{"compound": "HgZn4Se3Te2", "space_group": "R3m, no. 160", "method": "Stillinger-Weber (force field)", "remark": "without LO-TO splitting", "highest Γ-point phonon frequency [cm^-1]": 322}
{"compound": "TiTaO4", "space_group": "I41md, no. 109", "method": "DFT-PBEsol", "formation enthalpy [eV/atom]": -2.93}